Calculated properties

reaction SiH2Cl2* → SiHCl2* + H* on Si-terminated CoSi2(111) precovered with 5.4 SiCl per nm², A = 1.12 nm² by optB88-vdW//rev-vdW-DF2 (remark: the same calculation in rev-vdW-DF2 missed its lab check on clean surfaces' barriers; the clean surface's value is doubtful) → energy of the transition state less that on the clean surface, both relative to the gas 0.24 eV
trigonal LiNbO3, Ce replacing Li (Ce_Li), chemical potentials referenced to the elemental phases by r2SCAN with HSE06 band edges (remark: not checked against measurements) → formation energy with Fermi level in mid gap -4.82 eV, most stable charge with Fermi level in mid gap 3 e